Simulation summary

When Cl at the Rh Σ11 (113) symmetric tilt GB with [1-10] tilt axis (fcc) (substituting on the most compressed Rh site, one solute atom per 0.84 nm²) is calculated with r2SCAN (remark: this method missed its lab check), the impurity segregation energy with respect to the substitutional position in bulk Rh (negative = attractive) is -0.05 eV.